Calculated properties

compound; space group; functional; remark; net magnetization [μB/atom]
BaPd; Cmcm; DFT (r2SCAN); -; 0.00
K2La5In2Te6; R-3m; r2SCAN+rVV10; -; 0.00
TaNi₄IrAuTe₂; C2/m, No. 12; DFT (r2SCAN); -; 0.00
half-Heusler ZrRuSb; -; DFT (r2SCAN); -; 0.00
Ni2SiO4; Imma; r2SCAN+U; the magnetic order is undecided; 0.00
FeTiTaO₆; Ima2, No. 46; r2SCAN+U; -; 0.00
CsY₆Ni₄Bi₅Te₂; R-3m, No. 166; r2SCAN+rVV10; -; 0.00
Cs3Ti2ON3; Pnma; DFT (r2SCAN); -; 0.00
(H₃O)NH₄Ge₂I₆; R3, No. 146; r2SCAN+rVV10; -; 0.00
BiCoS; P2₁3, No. 198; r2SCAN+rVV10; -; 0.00
MnV₂O₃; C2/m, No. 12; DFT (r2SCAN); -; 0.00
Er₃Sb₅O₁₂; I-43m, No. 217; DFT (r2SCAN); 4f moments left out; 0.00